LAK on r2SCAN geometries run on amorphous In-Zn-O with In:Zn = 2:1, O atom (of a hydroxyl; neighbours Zn at 2.13 Å (which has 5 O), In at 2.17 Å (6 O), In at 2.27 Å (6 O); H at 0.978 Å; 0.98 Å from the defect) at interstitial H (charge +1; as a hydroxyl; nearest metals Zn at 2.4 Å, In at 2.5 Å, Zn at 2.5 Å, In at 2.9 Å and Zn at 3.1 Å) (remark: such values missed their lab check; a learned potential made the glass) finished: quadrupole coupling C_Q of ¹⁷O = -5.82 MHz, field-gradient asymmetry η = 0.63
HSE06 on r2SCAN geometries run on amorphous InGaZnO_x (In/Ga/Zn molar ratio 3/1/1), O atom (bonded to 3 In and 1 Ga; 2.54 Å from the defect) at an O vacancy holding two H (charge 0; as two H on metals; the missing O was bonded to 4 In; nearest metals In at 2.1 Å, In at 2.2 Å, In at 2.4 Å, In at 2.6 Å and In at 3.8 Å) (remark: such values missed their lab check; a learned potential made the glass; the structure isn't a minimum in HSE06) finished: quadrupole coupling C_Q of ¹⁷O = 2.63 MHz
r2SCAN run on amorphous InGaZnO_x (In/Ga/Zn molar ratio 10/1/1), O atom (bonded to 3 In; 3.34 Å from the defect) at interstitial H (charge -1; as H on metal; nearest metals In at 1.8 Å, In at 2.8 Å, Zn at 2.9 Å, Ga at 3.2 Å and In at 3.2 Å) (remark: such values missed their lab check; a learned potential made the glass; usually not the lowest form at this charge; includes a lasting rearrangement of the glass) finished: quadrupole coupling C_Q of ¹⁷O = 5.19 MHz, field-gradient asymmetry η = 0.12
r2SCAN run on amorphous InGaZnO_x (In/Ga/Zn molar ratio 4/1/1), O atom (bonded to 2 In and 1 Ga; 2.86 Å from the defect) at interstitial H (charge -1; as H on metal; nearest metals Zn at 1.6 Å, In at 1.9 Å, Ga at 2.8 Å, In at 2.9 Å and Ga at 3.0 Å) (remark: such values missed their lab check; a learned potential made the glass; usually not the lowest form at this charge; includes a lasting rearrangement of the glass) finished: quadrupole coupling C_Q of ¹⁷O = 3.49 MHz, field-gradient asymmetry η = 0.26